First-principles data

DFT-r2SCAN predicts that Ti2InC (P63/mmc) has a phonon-limited resistivity at 300 K along the most conductive direction (r2SCAN) of 8.65 μΩ·cm, a r2SCAN electrical resistivity anisotropy ratio (max/min) of 4.91, a phonon-limited resistivity at 77 K from the Ziman formula (r2SCAN) of 1.03 μΩ·cm, a temperature coefficient of resistivity (TCR) due to electron-phonon scattering at 300 K, calculated with r2SCAN of 0.431 % per K, a Drude relaxation time at 300 K (r2SCAN) of 31.7 fs and a Drude plasma frequency calculated with r2SCAN of 3.62 eV.
DFT-r2SCAN gives TiVC2 (R-3m) a phonon-limited resistivity at 300 K along the most conductive direction (r2SCAN) of 25.00 μΩ·cm, a r2SCAN electrical resistivity anisotropy ratio (max/min) of 1.17, a phonon-limited resistivity at 77 K from the Ziman formula (r2SCAN) of 1.88 μΩ·cm, a temperature coefficient of resistivity (TCR) due to electron-phonon scattering at 300 K of 0.464 % per K, a Drude relaxation time at 300 K (r2SCAN) of 7.5 fs and a Drude plasma frequency calculated with r2SCAN of 4.84 eV.
DFT-r2SCAN gives SmZn2 (Imma) a phonon-limited resistivity at 300 K along the most conductive direction (r2SCAN) of 50.08 μΩ·cm.
DFT-r2SCAN predicts that Ca2Rh3Si5 (C2/c, #15) has a phonon-limited resistivity at 300 K along the most conductive direction (r2SCAN) of 75.15 μΩ·cm.
DFT-r2SCAN gives Ir2ZrSi (Cmcm) a phonon-limited resistivity at 300 K along the most conductive direction (r2SCAN) of 30.05 μΩ·cm.
DFT-r2SCAN gives Zr2Ge (P-62m, #189) a phonon-limited resistivity at 300 K along the most conductive direction (r2SCAN) of 21.17 μΩ·cm, a r2SCAN electrical resistivity anisotropy ratio (max/min) of 4.67, a phonon-limited resistivity at 77 K from the Ziman formula (r2SCAN) of 6.38 μΩ·cm, a temperature coefficient of resistivity (TCR) due to electron-phonon scattering at 300 K, calculated with r2SCAN of 0.366 % per K, a Drude relaxation time at 300 K (r2SCAN) of 13.8 fs and a Drude plasma frequency calculated with r2SCAN of 2.82 eV.
DFT-r2SCAN gives Pr2Er3Se6 (C2/m, #12) a phonon-limited resistivity at 300 K along the most conductive direction (r2SCAN) of 26.91 μΩ·cm.
DFT-r2SCAN predicts that Sc2BiO (P4/nmm, #129) has a phonon-limited resistivity at 300 K along the most conductive direction (r2SCAN) of 28.79 μΩ·cm.
DFT-r2SCAN gives Sc5HfN4 (C2/m, #12) a phonon-limited resistivity at 300 K along the most conductive direction (r2SCAN) of 19.51 μΩ·cm.
DFT-r2SCAN gives YZrN2 (R-3m) a phonon-limited resistivity at 300 K along the most conductive direction (r2SCAN) of 12.81 μΩ·cm, a r2SCAN electrical resistivity anisotropy ratio (max/min) of 1.12, a phonon-limited resistivity at 77 K from the Ziman formula (r2SCAN) of 0.82 μΩ·cm, a temperature coefficient of resistivity (TCR) due to electron-phonon scattering at 300 K, calculated with r2SCAN of 0.468 % per K, a Drude relaxation time at 300 K (r2SCAN) of 9.4 fs and a Drude plasma frequency calculated with r2SCAN of 6.16 eV.
DFT-r2SCAN gives TiTaSi (Fddd, #70) a phonon-limited resistivity at 300 K along the most conductive direction (r2SCAN) of 28.18 μΩ·cm.
DFT-r2SCAN predicts that Ta4Nb4Ru (I4/mmm) has a phonon-limited resistivity at 300 K along the most conductive direction (r2SCAN) of 16.42 μΩ·cm, a r2SCAN electrical resistivity anisotropy ratio (max/min) of 2.11, a phonon-limited resistivity at 77 K from the Ziman formula (r2SCAN) of 3.96 μΩ·cm, a temperature coefficient of resistivity (TCR) due to electron-phonon scattering at 300 K, calculated with r2SCAN of 0.361 % per K, a Drude relaxation time at 300 K (r2SCAN) of 6.1 fs and a Drude plasma frequency calculated with r2SCAN of 5.65 eV.
DFT-r2SCAN predicts that Li2AgGa2 (R-3m) has a phonon-limited resistivity at 300 K along the most conductive direction (r2SCAN) of 10.03 μΩ·cm, a r2SCAN electrical resistivity anisotropy ratio (max/min) of 1.34, a phonon-limited resistivity at 77 K from the Ziman formula (r2SCAN) of 1.98 μΩ·cm, a temperature coefficient of resistivity (TCR) due to electron-phonon scattering at 300 K, calculated with r2SCAN of 0.360 % per K, a Drude relaxation time at 300 K (r2SCAN) of 10.0 fs and a Drude plasma frequency calculated with r2SCAN of 6.70 eV.
DFT-r2SCAN predicts that Ti2Ge (I4/mcm, #140) has a phonon-limited resistivity at 300 K along the most conductive direction (r2SCAN) of 17.25 μΩ·cm, a r2SCAN electrical resistivity anisotropy ratio (max/min) of 2.31, a phonon-limited resistivity at 77 K from the Ziman formula (r2SCAN) of 3.16 μΩ·cm, a temperature coefficient of resistivity (TCR) due to electron-phonon scattering at 300 K, calculated with r2SCAN of 0.382 % per K, a Drude relaxation time at 300 K (r2SCAN) of 15.2 fs and a Drude plasma frequency calculated with r2SCAN of 3.41 eV.
DFT-r2SCAN predicts that Y5SiS4 (I4/m, #87) has a phonon-limited resistivity at 300 K along the most conductive direction (r2SCAN) of 18.03 μΩ·cm.
DFT-r2SCAN predicts that CsAu2In2 (C2/m) has a phonon-limited resistivity at 300 K along the most conductive direction (r2SCAN) of 28.03 μΩ·cm.
DFT-r2SCAN predicts that TiV2C3 (P-3m1) has a phonon-limited resistivity at 300 K along the most conductive direction (r2SCAN) of 47.52 μΩ·cm, a r2SCAN electrical resistivity anisotropy ratio (max/min) of 1.10, a phonon-limited resistivity at 77 K from the Ziman formula (r2SCAN) of 4.21 μΩ·cm, a temperature coefficient of resistivity (TCR) due to electron-phonon scattering at 300 K, calculated with r2SCAN of 0.431 % per K, a Drude relaxation time at 300 K of 5.54 fs and a Drude plasma frequency calculated with r2SCAN of 4.25 eV.
DFT-r2SCAN gives half-Heusler MgPtSb a phonon-limited resistivity at 300 K along the most conductive direction (r2SCAN) of 11.69 μΩ·cm, a r2SCAN electrical resistivity anisotropy ratio (max/min) of 1.00, a phonon-limited resistivity at 77 K from the Ziman formula (r2SCAN) of 2.15 μΩ·cm, a temperature coefficient of resistivity (TCR) due to electron-phonon scattering at 300 K, calculated with r2SCAN of 0.353 % per K, a Drude relaxation time at 300 K (r2SCAN) of 10.6 fs and a Drude plasma frequency calculated with r2SCAN of 6.28 eV.
DFT-r2SCAN gives SrCdGa (C2/m) a phonon-limited resistivity at 300 K along the most conductive direction (r2SCAN) of 30.89 μΩ·cm.
DFT-r2SCAN predicts that SrNiIn4 (Cmcm, #63) has a phonon-limited resistivity at 300 K along the most conductive direction (r2SCAN) of 11.04 μΩ·cm.
DFT-r2SCAN gives cubic ZrN a phonon-limited resistivity at 300 K along the most conductive direction (r2SCAN) of 14.45 μΩ·cm.
DFT-r2SCAN predicts that Ta2GaC MAX phase has a phonon-limited resistivity at 300 K along the most conductive direction (r2SCAN) of 14.69 μΩ·cm, a r2SCAN electrical resistivity anisotropy ratio (max/min) of 3.54, a phonon-limited resistivity at 77 K from the Ziman formula (r2SCAN) of 2.91 μΩ·cm, a temperature coefficient of resistivity (TCR) due to electron-phonon scattering at 300 K, calculated with r2SCAN of 0.389 % per K, a Drude relaxation time at 300 K (r2SCAN) of 10.0 fs and a Drude plasma frequency calculated with r2SCAN of 5.02 eV.
DFT-r2SCAN gives Zr3InN (Cmcm, #63) a phonon-limited resistivity at 300 K along the most conductive direction (r2SCAN) of 17.06 μΩ·cm, a r2SCAN electrical resistivity anisotropy ratio (max/min) of 5.38, a phonon-limited resistivity at 77 K from the Ziman formula (r2SCAN) of 4.67 μΩ·cm, a temperature coefficient of resistivity (TCR) due to electron-phonon scattering at 300 K, calculated with r2SCAN of 0.379 % per K, a Drude relaxation time at 300 K (r2SCAN) of 11.6 fs and a Drude plasma frequency calculated with r2SCAN of 3.55 eV.
DFT-r2SCAN gives NiSbSe (P213, #198) a phonon-limited resistivity at 300 K along the most conductive direction (r2SCAN) of 31.30 μΩ·cm, a r2SCAN electrical resistivity anisotropy ratio (max/min) of 1.00, a phonon-limited resistivity at 77 K from the Ziman formula (r2SCAN) of 4.90 μΩ·cm, a temperature coefficient of resistivity (TCR) due to electron-phonon scattering at 300 K, calculated with r2SCAN of 0.361 % per K, a Drude relaxation time at 300 K (r2SCAN) of 18.0 fs and a Drude plasma frequency calculated with r2SCAN of 2.94 eV.